First-principles data

We ran HSE06 + spin-orbit coupling on WC-type niobium mononitride and found that its intrinsic carrier concentration at 300 K is 9.1e+19 cm^-3, its intrinsic carrier concentration at 600 K is 1.2e+20 cm^-3 and its intrinsic carrier concentration at 900 K is 1.7e+20 cm^-3.